Simulation summary

a mean-field microkinetic model on r2SCAN+rVV10//rev-vdW-DF2 (worse than guessing on published processes) predicts that the Ru(acac)2(CO)2/purge/CH3OH/purge cycle for thermal ALD of Ru on Ru(10-15) (doses: 10 Pa for 2 s then 100 Pa for 10 s, with 5 s purges, acac: acetylacetonate) (remark: this model missed its lab check; every site acts as a step edge in the model; the precursor already loosens a ligand as it lands; the model has no sink for the precursor's carbon, so any that stays limits growth; no growth of Ru, with solid C favoured; that may be false, as this functional puts deposition too far uphill) has a net Ru GPC at 100 °C of 0.00 atoms/nm², a net Ru GPC at 200 °C of 0.00 atoms/nm², a net Ru GPC at 300 °C of 0.00 atoms/nm² and a net Ru GPC at 400 °C of 0.00 atoms/nm².